Simulation summary

According to DD-RSH-CAM, a neutral missing As atom (v_As) (site 2 of 6) in Al3 As6 Ga1 In2 in P3m1 (periodic cell with 36 atoms) (remark: doubtful) has a cell spin magnetic moment of 1 μB. According to MS-PBEl, Ge at the As position (Ge_As) in As1 Au1 Sr1 in P6₃/mmc (on 1 of 8 sublattice sites) (remark: doubtful: the moment doesn't fit the electron count, so bands are partly filled on this k-mesh) has a cell spin magnetic moment of 0.553 μB and a maximum site-projected spin moment of 0.046 μB. According to r2SCAN, P at the S position (P_S) in Ca1 Cu2 Ge1 S4 in I4̄2m (on 1 of 16 sublattice sites) has a cell spin magnetic moment of 1 μB and a maximum site-projected spin moment of 0.169 μB. At the r2SCAN level, a sheet of Mo1 Te4 W1 in Cmm2 (layer number N = 1) shows a VBM depth below vacuum of 4.94 eV.